Calculated properties

reaction Rh(acac)3* + H* → Rh(acac)2* + Hacac* on Rh(211) precovered with 10.1 H per nm², 1.78 nm² cell, Hacac: acetylacetone (enol), acac: acetylacetonate by r2SCAN+rVV10//rev-vdW-DF2 (remark: the same calculation in rev-vdW-DF2 missed its lab check on clean surfaces' barriers; the energy of spin polarization is rev-vdW-DF2's; the barrier may be too low, as DFT didn't follow the whole path; a lower path may have been missed; only an estimate, as no saddle converged; the slab's lower magnetic state isn't used) -> activation barrier from the separately adsorbed reactants 2.16 eV
a-InGaZnO (In:Ga:Zn = 3:2:1), O atom (bonded to 3 Ga; 2.99 Å from the defect) at an O vacancy holding one H (charge -1; as H on metal; the missing O was bonded to 2 In and 1 Ga; nearest metals Ga at 1.7 Å, In at 1.8 Å, In at 2.2 Å, Ga at 3.1 Å and Ga at 3.4 Å) by LAK on r2SCAN geometries (remark: such values missed their lab check; a learned potential made the glass; it may ionize in a larger cell; metals trap two of the electrons, and in HSE06 such forms are almost never as stable as charge +1) -> quadrupole coupling C_Q of ¹⁷O 4.59 MHz
amorphous In-Ga-O with In:Ga = 1:2, Ga atom (bonded to 5 O; 3.87 Å from the defect) at an O vacancy holding one H (charge +1; as H on metal; the missing O was bonded to 3 Ga; nearest metals Ga at 1.6 Å, Ga at 2.8 Å, Ga at 2.9 Å, In at 3.1 Å and Ga at 3.5 Å) by LAK on r2SCAN geometries (remark: such values missed their lab check; a learned potential made the glass) -> quadrupole coupling C_Q of ⁷¹Ga 11.9 MHz
gaseous Ge(OH)(dmamp), name: (1-dimethylamino-2-methyl-2-propoxo)(hydroxo)germanium by G0W0@ωB97X-D3(BJ)//ωB97X-D3(BJ) -> binding energy of occupied level 1 (counted from the highest, with levels of like energy grouped) 8.4 eV, binding energy of occupied level 2 (counted from the highest, with levels of like energy grouped) 9.4 eV, binding energy of occupied level 3 (counted from the highest, with levels of like energy grouped) 10.1 eV, binding energy of occupied level 4 (counted from the highest, with levels of like energy grouped) 10.7 eV, binding energy of occupied level 5 (counted from the highest, with levels of like energy grouped) 11.2 eV, binding energy of occupied level 6 (counted from the highest, with levels of like energy grouped) 12.3 eV
alpha-beryllia, hydrogen at an interstitial site ($\mathrm{H_{i}}$), N↑ − N↓ equivalent to 1 μB at q = 0 and 0 μB at q = -1 by DD-r2SCAN (remark: one charge is never the lowest (negative U)) -> transition level above valence band (0/-1) 5.99 eV, transition level below conduction band (0/-1) 5.72 eV
fivefold site on the (01-12) surface of GaF$_{3}$, ligand transfer F* + Ga(CH3)3 → CH3* + GaF(CH3)2, which hands CH3 to a top Ga atom (originally bonded to 5 F), 2.01 nm² surface cell by r2SCAN+rVV10 (remark: not checked against measurements) -> reaction energy (from the separated reactants to the separated products) 0.21 eV, reaction energy (from the separated reactants to the adsorbed products, before desorption) -2.09 eV, desorption energy of the gaseous product 2.30 eV
Si–O bond cleavage by aqueous F⁻ in the low-k organosilicate cluster model Si(CH$_{3}$)(OH)$_{2}$-OSiH$_{3}$, microsolvated by 4 extra waters, 1 mol/L etchant, associative route by ωB97M-V/SMD//B3LYP-D4 (remark: this method missed its lab check) -> electronic energy of the reactant complex relative to the separated reactants -56.4 kJ/mol, electronic energy of the first transition state relative to the separated reactants (Si-F forms) -28.6 kJ/mol, electronic energy of the intermediate relative to the separated reactants (adduct) -38.0 kJ/mol, electronic energy of the second transition state relative to the separated reactants (Si-O breaks) -14.4 kJ/mol, electronic energy of the product complex relative to the separated reactants -37.2 kJ/mol
indium(III) arsenide (InAs) (F-43m), (110) biaxial tension, equal in-plane strains, zero out-of-plane normal stress by DFT-r2SCAN -> in-plane normal stress (along [001], at the highest stress, positive in tension) 9.70 GPa, in-plane normal stress (perpendicular to [001] in the plane, at the highest stress, positive in tension) 10.1 GPa, shortest In-As distance (among the unstrained crystal's neighbours, at the highest stress) 2.74 Å, longest In-As distance (among the unstrained crystal's neighbours, at the highest stress) 3.10 Å
initially bare Cu2O(111), after adsorbing 0.8 HCl per nm², removal of one surface atom as CuCl(g), 1.24 nm² cell by RPBE//r2SCAN+rVV10 (remark: not checked against measurements; a rebuilt layer, which a real surface needn't reach; an upper bound; its electronic state is in doubt) -> removal energy (at the easiest site found, with any ligands taken from the surface) 2.16 eV
Zr–O bond cleavage in Zr(OH)$_{3}$-OZr(OH)$_{3}$ (a cluster model of ZrO$_{2}$) by H$_{3}$PO$_{4}$ in aqueous solution, microsolvated by 4 extra waters, 1 mol/L etchant, metal binds the entering ligand first by PBE0-D3(BJ)/SMD//B3LYP-D4 (remark: this method missed its lab check; in ωB97M-V/SMD it lies below a neighboring minimum, so is no barrier from that side; includes the metal's uptake of water; the metal may hold too few waters; forms with a further bridge, which can be much lower, were left out) -> Gibbs energy of the second transition state relative to the separated reactants (H transfer, 25 °C) -88.7 kJ/mol
C6H5NH2 adsorbed on bare Au(111), molecular adsorbate, areal density 0.86 nm⁻² by r2SCAN+rVV10 (remark: this method missed its lab check; the real surface's reconstruction is left out) -> adsorption energy (negative if bound) -1.17 eV
amorphous Ga-Zn oxide (Ga:Zn = 2:1), Ga atom (neighbours O at 1.78, 1.87, 1.94 and 1.95 Å; nearest metal Ga at 2.84 Å; 3.63 Å from the defect) at an O vacancy (charge +2; the missing O was bonded to 3 Ga; nearest metals Ga at 2.3 Å, Ga at 2.4 Å, Ga at 2.7 Å, Zn at 2.9 Å and Ga at 3.1 Å) by LAK ΔSCF on r2SCAN geometries (remark: not checked against measurements; a learned potential made the glass; includes a lasting rearrangement of the glass; without the cell's charged background, about 0.2 eV higher per unit of positive charge) -> core-level Ga 2p binding-energy shift (relative to its element's mean in the defect-free film) 1.11 eV
Ru(0001), with a quarter layer of O in hcp hollows (2×2), band of the symmetric In-C stretch of CH3 bonded to In (one mode per cell) at the reacting site after the step InMe3 → InMe2* + Me*, 1.0 nm² cell by DFT-PBEsol (remark: not checked against measurements; another conformer than in r2SCAN+rVV10; the product may have lower forms) -> infrared intensity (per cell, field normal to the surface) 6.2 km/mol
monoclinic hafnia, arsenic substituting for hafnium ($\mathrm{As_{Hf}}$), +1 charge state, 1 × 10²⁰ defects per cm³, excluding scattering by free carriers, isotropic average by HSE06 (partly with r2SCAN force constants) + T-matrix and Boltzmann transport (remark: the same calculation in r2SCAN missed its lab check on dopants that give free carriers; the host's anharmonic force constants fit less well than usual) -> lattice thermal conductivity at 300 K (with only the defect's mass change) 12.5 W/(m K)
1L WSe$_{2}$ covered by amorphous HfO$_{2}$, Hf atom (bonded to 1 H at 1.87 Å and 6 O at 2.03 to 2.51 Å; bonded to the added H; 2.7 Å into the amorphous HfO2 from the interface) at interstitial H (charge -1; 1.2 Å into the amorphous HfO2 from the interface) in a stack by PBEsol ΔSCF on HSE06+D3(BJ) geometries (remark: atoms' shifts narrowly missed their lab check; one small model of the interface; the frozen core made Hf's shifts 21% too large in test molecules) -> core-level Hf 4f binding-energy shift (relative to the same atom without the defect) -0.93 eV, initial-state part of the Hf 4f shift (relative to the same atom without the defect) -0.82 eV, final-state (screening) part of the Hf 4f shift (relative to the same atom without the defect) -0.11 eV
OH-terminated α-cristobalite SiO$_{2}$(101) with 4.9 single Si-OH groups per nm², band of the antisymmetric deformation of CH3 bonded to O (6 modes per cell) at the reacting site after the step O-H* + Si(nPr)(OMe)3 → O-Si(OMe)3* + C3H8, cell area 1.6 nm² by r2SCAN+rVV10 (remark: not checked against measurements; the product may have lower forms) -> infrared intensity (per cell, field normal to the surface) 14 km/mol
Sr/Ta co-substituted HfO$_{2}$ (monoclinic, P21/c) with cation fractions of 3.12% and 6.25%, respectively, relaxed lattice parameters and positions (zero stress), one Hf$_{29}$Ta$_{2}$SrO$_{64}$ SQS, no configurational averaging by r2SCAN+rVV10 -> monoclinic angle 99.1 degrees, volume per cation site 34.37 Å³
gas-phase Si$_{2}$H$_{6}$ oxidative addition to Rh(Me-amd)(CO)$_{2}$ (product Rh(Me-amd)(SiH$_{3}$)$_{2}$(CO)$_{2}$), Me-amd: N,N'-dimethylacetamidinate by r2SCAN-D4//ωB97X-D3(BJ) (remark: the same calculation in ωB97M-V missed its lab check on activation energies) -> activation enthalpy at 298 K (from separated reactants, singlet path) 36.8 kJ/mol
initially bare W(110), then modified (added O: 14.2 per nm²), recoil ejection of O from the surface, kick along the outward normal to the O atom, which has 3 O-W bonds to the surface and is outermost, 0.85 nm² cell at 0 K by r2SCAN+rVV10 on r2SCAN geometries (remark: the same calculation in r2SCAN missed its lab check on differences between elements' cohesive energies) -> frozen-atom removal energy (to take neutral O far away with every atom frozen) 6.89 eV
gaseous AuO, name: gold monoxide by binary-encounter-Bethe (BEB) theory on Hartree-Fock orbitals with an ωB97M-V threshold (remark: not checked against measurements) -> electron-impact ionization rate coefficient (Maxwellian electrons, kT = 2 eV) 1.6e-16 m³/s
a bilayer of GaSe-type In2SSe (S-In-In-Se from the bottom) on InSe sliding from AbbA BaaB to AbbA CbbC stacking, sites lettered from the bottom, anions in capitals, strained to a common lattice by DFT (LDA) (remark: not checked against measurements) -> peak interlayer shear stress (out of AbbA CbbC stacking) 450 MPa
clean wurtzite ZnO(10-10), band of the Mo-O stretch of O bonded to Mo and Zn (one mode per cell) at the reacting site after the step MoO2Cl2 → MoO2Cl* + Cl*, cell area 1.3 nm² by DFT-PBEsol (remark: not checked against measurements; the product may have lower forms; rough, from few k-points) -> infrared intensity (per cell, summed over both in-plane directions) 440 km/mol
a-InGaZnO (In:Ga:Zn = 1:3:2), H atom (neighbours Zn at 1.57 Å (which has 3 O), Ga at 1.94 Å (3 O); nearest O at 2.48 and 2.77 Å) at an O vacancy holding one H (charge -1; as H on metal; the missing O was bonded to 2 Ga and 1 Zn; nearest metals Ga at 1.5 Å, Ga at 1.6 Å, Zn at 2.0 Å, Ga at 3.5 Å and Zn at 3.5 Å) by DFT-r2SCAN (remark: such values missed their lab check, which had only other elements; a learned potential made the glass; metals trap two of the electrons, and in HSE06 such forms are almost never as stable as charge +1) -> quadrupole coupling C_Q of ²H 0.067 MHz, field-gradient asymmetry η 0.26
beryllium (Be) (P6$_{3}$/mmc), fully relaxed (0001)[2-1-10] shear deformation by DFT-r2SCAN -> shear modulus (at small strain) 175 GPa
InGaZnO$_{4}$ glass, reaction In-O + HCl → In-Cl + H-O of one molecule with one In-O bond, reacting bond 2.09 Å long, chosen for low transition-state and product energies, attacked atom In bonded to 5 O, leaving atom O bonded to 1 Zn and 2 In, angles 93° and 132° to the bond by PBE0-D3(BJ) on r2SCAN+rVV10 geometries (remark: a learned potential made the glass) -> theoretical gap of the cell at Γ (before the molecule comes) 3.42 eV
Al$_{6}$Re (Cmcm), 0.2 at.% Al-rich by RPBE + transition-state theory with r2SCAN vibrations (remark: the same calculation in r2SCAN missed its lab check on diffusion in compounds; a lower path may exist) -> Arrhenius activation energy at 300 °C of the net-transport (not tracer) diffusivity of Al (along b) 1.78 eV, log10 of the net-transport (not tracer) diffusivity of Al in cm²/s at 100 °C (along b) -25.7, log10 of the net-transport (not tracer) diffusivity of Al in cm²/s at 300 °C (along b) -17.3, log10 of the net-transport (not tracer) diffusivity of Al in cm²/s at 400 °C (along b) -15.0
hydroxylated alpha-Al$_{2}$O$_{3}$ (0001) carrying 15.3 × 10¹⁴ bridging OH/cm², band of the Hf-O stretch of O bonded to two Al and Hf (mixed with the Al-O stretch of O bonded to two Al and Hf; one mode per cell) at the reacting site after the step O-H* + HfI4 → O-HfI3* + HI, cell area 1.4 nm² by rev-vdW-DF2 (remark: such values missed their lab check in r2SCAN+rVV10; the product may have lower forms) -> harmonic wavenumber 748 cm-1
hydroxylated monoclinic ZrO2(-111), with 4.5 bridging OH per nm², band of the Hf-O stretch of O bonded to Hf and three Zr (mixed with the Zr-O stretch of O bonded to Hf and three Zr; Hf-O stretch of OH bonded to Hf and two Zr; one mode per cell) at the reacting site after the step O-HfCl3* + H2O → O-HfCl2(OH)* + HCl (earlier: HfCl4 binds at O-H and loses Cl as HCl), 1.3 nm² cell by r2SCAN+rVV10 (remark: not checked against measurements; the product may have lower forms; less sure, as it couples to atoms that were held) -> infrared intensity (per cell, field normal to the surface) 2.9 km/mol
gaseous Pt(CO)3(CNMe), name: tricarbonyl(methyl isocyanide)platinum by r2SCAN-D4//ωB97X-D3(BJ) (remark: not checked against measurements) -> vertical ionization energy 8.37 eV, adiabatic ionization energy 7.48 eV, adiabatic electron affinity (the anion is in loosely held pieces) 1.07 eV, anion vertical detachment energy (the anion is in loosely held pieces) 2.04 eV
WO(OH)Cl3 + H2O → WO(OH)2Cl2 + HCl (gas-phase protonolysis) by r2SCAN-D4//ωB97X-D3(BJ) (remark: the same calculation in ωB97M-V missed its lab check on transition metals' reaction enthalpies) -> reaction enthalpy at 298 K -7.5 kJ/mol
α-gallium(III) nitride, defect pair of lithium at an interstitial site and aluminum substituting for gallium ($\mathrm{Li_{i}}$–$\mathrm{Al_{Ga}}$), charge state +1 by DFT-r2SCAN (remark: such values missed their lab check) -> initial-state N 1s binding-energy shift from the perfect crystal (one atom 0.1 Å from the defect's centre) 0.46 eV, initial-state N 1s binding-energy shift from the perfect crystal (mean over 2 atoms 3.1 Å from the defect's centre, the 3rd highest in value of 3 sorts there) 0.12 eV, initial-state N 1s binding-energy shift from the perfect crystal (mean over 2 atoms 3.1 Å from the defect's centre, the 2nd highest in value of 3 sorts there) 0.54 eV, initial-state N 1s binding-energy shift from the perfect crystal (one atom 3.1 Å from the defect's centre, the highest in value of 3 sorts there) 0.61 eV, initial-state N 1s binding-energy shift from the perfect crystal (one atom 3.2 Å from the defect's centre, the lower in value of 2 sorts there) 0.11 eV, initial-state N 1s binding-energy shift from the perfect crystal (one atom 3.2 Å from the defect's centre, the higher in value of 2 sorts there) 0.61 eV
wurtzite aluminum nitride, defect pair of a nitrogen vacancy defect and calcium substituting for aluminum ($\mathrm{Vac_{N}}$–$\mathrm{Ca_{Al}}$), charge -1, spin 1/2, about C1 symmetry, nucleus: Al with 3 N at 1.88 to 1.94 Å, 3.17 Å from the atom with the most spin by r2SCAN on HSE06 geometries -> net spin on the atom (in its Voronoi cell) 0.120 electrons